First-principles data

| compound | symmetry | system | theory | result |
|---|---|---|---|---|
| lithium barium bismuth oxide (LiBa₄Bi₃O₁₂) | Im3̄m | - | HSE | volume 15.3 Å³ per atom |
| C₁₀H₆Ga₂F₄N₄ | C2/m | - | HSE06+D3(BJ) | calculated band gap 5.01 eV |
| Mg5ZnSe3Te3 | P3m1 | -0.75% biaxial strain in the (11-20) plane | r²SCAN | volume 28.8 Å³ per atom |
| lutetium zinc germanide (LuZnGe) | P6₃/mmc | - | SevenNet-l3i5 (machine-learned potential) | elastic constant C44 29.01 GPa; Poisson's ratio (Hill average) 0.331; longitudinal speed of sound in a polycrystal 3.487 km/s; transverse speed of sound in a polycrystal 1.754 km/s; elastic Debye temperature 217.9 K |